{"compound": "amorphous SiO2 with 4.1 OH per 100 Å² of surface", "system": "bis(ethylcyclopentadienyl)ruthenium adsorbed on a full inhibitor layer of (diethylamino)trimethylsilane (bound by SiMe3(NEt2) + H* → SiC3H9* + C4H11N; 2.8 per nm²), less one molecule per cell,, surface cell area 1.45 nm²", "method": "transition-state theory on optB88-vdW//r2SCAN+rVV10", "remark": "not checked against measurements; one patch of a glass that a learned potential made; the slab has a lower form; with estimated vibrations", "Arrhenius activation energy of molecular desorption (250 °C) [eV]": 0.99, "log10 of the rate constant of molecular desorption in s⁻¹ (150 °C)": 6.5, "log10 of the rate constant of molecular desorption in s⁻¹ (250 °C)": 8.8, "log10 of the rate constant of molecular desorption in s⁻¹ (350 °C)": 10.3}